Calculated properties

Crystal	Space group	Case	Method	Calculated bandgap energy [eV]
cubic V4Fe7RhSi4	P-43m	-	MS-PBEl	0.00
hexagonal Hf4TlGaN2	P-6m2	-	r²SCAN	0.00
tetragonal Ba5Hf4O13	I4/mmm	-2% uniaxial strain along [001]	r²SCAN	4.10
rhombohedral Hf2V3Rh	R-3m	+0.5% biaxial strain in the (0001) plane	vdW-DF2	0.00
orthorhombic Co4PtFe	Pmm2	-	GGA-PBEsol	0.00
rhombohedral WRu4NiAl2	R-3m	+2.4% biaxial strain in the (10-10) plane, other dimensions held	HSE	0.00
monoclinic Cd4GeSiO8	P2/m	+0.8% biaxial strain in the (010) plane	HSE	2.31
trigonal Bi2CN2O2	P-3m1	-1.2% biaxial strain in the (10-10) plane	HSE	2.88
orthorhombic PbAg2SnS4	I222	started as I222 (form 1)	evGW0@r²SCAN	0.89
hexagonal NbAu2	P6/mmm	+1% biaxial strain in the (0001) plane	HSE	0.00
NbSnSe4	-	sheet	LDA	0.00
rhombohedral Cd2ScBiO6	R3	-	GW (G₀W₀@r²SCAN)	2.69
ScBi3Se4Te2	Cm	-	rev-vdW-DF2	0.56
triclinic Li2CdSiTe4	P1	-	HSE	1.60
tetragonal Ti2MnNi2CoAl2	P-4m2	on the lattice of Ti2MnRh2CoAl2	HSE	0.00
Ag3Ba2SrAsSb2	Amm2	-	HSE	0.00